DFT results

According to r²SCAN+rVV10, the reaction AsH3(g) → AsH2* + H* (dissociative adsorption; AsH2 goes to the Si atom and H to the Ge atom) at the two atoms of one dimer (bare Ge and bare Si) on adsorbate-free Ge(001)-(2×1) (lateral cell area of 2.56 nm²) has a d(As-Si) of the new bond, product of 2.38 angstrom and a d(H-Ge) of the new bond, product of 1.54 angstrom.